Calculated properties

* Pt2Mo-type VNi2 [Immm], -2.4% biaxial strain in the (001) plane: PET-OMAD-S (machine-learned potential) (remark: without LO-TO splitting) highest phonon wavenumber at q = 0 (without LO–TO splitting) 298 cm^-1
* FrPdH [Cmcm]: r2SCAN+rVV10 formation energy from the elements -0.25 eV per atom
* RbTl$_2$NbSe$_4$ [I$\bar{4}$2m], pressure: 3 GPa: DFT-HSE06 lattice parameter a 7.704 angstrom, length of lattice vector c 7.970 angstrom, crystallographic density D$_x$ 6.341 g/cc, mean nearest-neighbour distance 2.688 angstrom, smallest first-neighbour distance of rubidium 3.343 angstrom, distance from rubidium to the furthest atom in its first coordination sphere 3.985 angstrom
* WTiC$_2$ [Amm2]: DFT-PBEsol atomic volume 10.4 Å³/atom
* NbWO$_4$ [P2/m]: PBEsol+DMFT largest paramagnetic-state d-shell local moment at long times 0.071 Bohr magnetons, largest instantaneous d-electron local moment 1.468 Bohr magnetons, mass enhancement factor 1.033
* FeRh$_2$In [P4/mmm], pressure: 6 GPa: SevenNet-l3i5 (machine-learned potential) (remark: doubtful: it relaxed to a cell whose proportions differ from the given one's by over 8%) atomic volume 14.9 Å³/atom
* CaPdGaGe [R3m]: DFT-r2SCAN density of electronic states g(E) within roughly 0.2 eV on either side of the Fermi level 0.418 states/eV per atom, Fermi velocity averaged over the Fermi surface 6.169 10⁵ m/s, free-carrier plasma energy averaged over all directions 4.985 eV, basal-plane Drude plasma energy ħω_p 5.365 eV, ω$_p$ ∥ c 4.122 eV, direction-averaged ρλ 14.27 10⁻¹⁶ Ω m²
* TiIr$_7$ [Fm$\bar{3}$m], under biaxial strain of -1% in the (001) plane: PET-OMat-S (machine-learned potential) softest optical mode frequency at q = 0 (negative if unstable) 95.44 cm^-1